When Cu4 Li1 Na1 Sn2 (P-3m1) is calculated with r²SCAN+rVV10, the K_0 is 32 GPa. When Ca9Sb2(BO3)3As (P63/mcm) is calculated with r²SCAN, the K_0 is 68 GPa. When Ga1 Mg1 Pd2 (I4/mmm) is calculated with r²SCAN, the K_0 is 134 GPa. When Lu7Pt16Cu8Be (Cm) is calculated with r²SCAN, the K_0 is 152 GPa. When BaCaGeO4 (Pnma) is calculated with r²SCAN, the K_0 is 87 GPa. We ran r²SCAN+rVV10 on Hg3Zn3Se4S2 (Fdd2) and found that its K_0 is 64 GPa. When In1 Mn2 O6 Sb1 (P-1) is calculated with r²SCAN+U, the K_0 is 122 GPa. When Al1 Ge1 Te1 (R-3m) is calculated with r²SCAN+rVV10, the K_0 is 32 GPa. When GdCd7Zn8AsTe7Se8 (Cm) is calculated with r²SCAN+rVV10, the K_0 is 45 GPa. We ran r²SCAN on Nb2Be17 (R-3m) and found that its K_0 is 144 GPa. When Nb2Be17 (R-3m) is measured, the bulk modulus is 141 GPa (hR19). We ran r²SCAN+rVV10 on Cu10 Li12 Te11 (C2) and found that its K_0 is 55 GPa. We ran r²SCAN+rVV10 on Sm3AsS3 (R3c) and found that its K_0 is 83 GPa. We ran r²SCAN on Ag1 In1 S4 Si1 (I-4) and found that its K_0 is 38 GPa. We ran r²SCAN on Ga1 Ni2 Zn1 (P21) and found that its K_0 is 161 GPa. When Hf2Zr4SiBr12 (P-1) is calculated with r²SCAN+rVV10, the K_0 is 33 GPa. When HfCd (P4/nmm) is calculated with r²SCAN, the K_0 is 87 GPa.